Computed values

wurtzite GaN (space group P63mc), B on Ga's site next to interstitial Be, charge +1, spin 1/2, about Cs symmetry, nucleus: Ga with 4 N at 1.91 to 2.11 Å and 1 Be at 2.54 Å, 3.45 Å from the atom with the most spin, mean of 2 alike
functional: r2SCAN on HSE06 geometries
remark: this charge is never the stable one; the isotropic part lacks core polarization; in a test radical the isotropic part was over 25% off the all-electron value
gallium-69 contact hyperfine constant: 35.2 MHz
Ga-69 dipolar hyperfine constant A_dip (A∥ = A_iso + 2A_dip): 1.99 MHz